{"formula": "Co3Cu5", "sg": "P4/mmm", "xc": "r2SCAN meta-GGA", "magnetic moment [μ_B/atom]": 0.67}
{"formula": "monoclinic magnesium copper gold germanide Mg₈Cu₅AuGe₂", "sg": "C2/m", "case": "at 4 GPa", "xc": "r2SCAN meta-GGA", "volume per atom [A^3/atom]": 15.4}
{"formula": "Co2Ni3", "sg": "Immm", "xc": "BEEF-vdW", "remark": "doubtful", "magnetic moment [μ_B/atom]": 1.05}
{"formula": "trigonal sodium indium hafnium fluoride NaInHfF₆", "sg": "P312", "xc": "GLLB-SC", "remark": "doubtful", "m_h* (harmonic average over directions) [m₀]": 2.184}
{"formula": "monoclinic La₃Ru₂Zn₄ intermetallic", "sg": "C2/m", "xc": "DFT (PBEsol)", "θ_D from the mean sound velocity [K]": 203.5}
{"formula": "trigonal indium tin chromium chloride InSnCrCl₆", "sg": "P3", "xc": "rVV10", "average electron effective mass [m₀]": 1.69}
{"formula": "rhombohedral Zr₄Ru intermetallic", "sg": "R-3m", "xc": "PBEsol+DMFT", "computed electronic band gap [eV]": 0.00}
{"formula": "tetragonal manganese telluride Mn₅Te₄", "sg": "I4/m", "xc": "DFT (PBEsol)", "magnetic moment [μ_B/atom]": 1.00}